First-principles data

crystal & theory & remark & result \\
\hline
YSi2(001) [I4_1/amd]/SrTiO3(100) [Pm-3m] junction & r2SCAN+rVV10 & this method failed a lab check: work of separation & work of separation 1.61 J m⁻² \\
Fm-3m LiI(100) on F-43m BeTe(100) & r2SCAN+rVV10 & - & work of separation 0.38 J m⁻²; shortest interatomic distance across the interface 2.39 Å; interface dipole barrier -1.67 eV \\
Hf2Ga/ZnO(0001) Schottky contact & r2SCAN with HSE06 band edges & this method failed its lab check & Schottky barrier height for electrons -0.21 eV; Schottky barrier height for holes 2.71 eV \\
ZrSi2(010) [Cmcm]/La2Hf2O7(110) [Fd-3m] junction & r2SCAN+rVV10 & - & shortest interatomic distance across the interface 2.02 Å; interface dipole barrier 0.60 eV \\
Ti2Pd3/InAlAs2(110) Schottky contact & r²SCAN & - & interfacial energy per unit area (γ_int) 0.60 J m⁻² \\
Gd on F-terminated diamond(111) & r2SCAN with HSE06 band edges & this method failed its lab check; 4f levels left out & Schottky barrier height for electrons 1.25 eV; Schottky barrier height for holes 4.05 eV \\
Sn(100) on top of TaN-terminated TaN(0001) (ε-TaN structure) & r2SCAN+rVV10 & - & work of separation 1.23 J m⁻²; interfacial work of adhesion (bounded above by 2γ of the metal) 1.19 J m⁻²; contact angle 0 degrees; interfacial separation 2.32 Å \\
a-AlTaO4/GaAs interface & dielectric-dependent PBE0 & a learned potential made the glass; this method failed its lab check & calculated band gap of the dielectric 6.361 eV \\
crystalline Ta3HfN4/a-Al2O3 interface, with 7 O/nm² at the interface & r2SCAN with HSE06 band edges & a learned potential made the glass; doubtful & Schottky barrier height for holes 3.277 eV \\
MnPt(001) [P4/mmm]/ZnGa2O4(100) [Fd-3m] junction & r2SCAN+rVV10 & - & shortest interatomic distance across the interface 1.89 Å; interface dipole barrier -1.43 eV \\
a-Si0.6Zr0.4O1.71N0.19/GaN interface & r2SCAN with hybrid band edges & a learned potential made the glass; this method failed a lab check: barrier for electrons & CBM of Si0.6Zr0.4O1.71N0.19 relative to GaN 2.526 eV \\
ScCu2Ga on In2AsP(001) & r2SCAN with HSE06 band edges & this method failed its lab check & Schottky barrier height for electrons -0.25 eV; Schottky barrier height for holes 1.00 eV \\